{"compound": "ZnAuMg₄", "space_group": "I422, tetragonal", "method": "r2SCAN meta-GGA", "average interband contribution to Im(ε) in the 800–2500 nm range": 66}
{"compound": "InRu₅Hf₄", "space_group": "P4/mmm, tetragonal", "method": "r2SCAN meta-GGA", "average interband contribution to Im(ε) in the 800–2500 nm range": 16}